Within optB88-vdW, ordered Mg$_{0.4}$Cd$_{0.2}$Hg$_{0.4}$Te (C222$_1$) (remark: doubtful: it includes the strain energy of another functional's geometry) is found to have an energy relative to the C222 order of -0.007 meV/atom.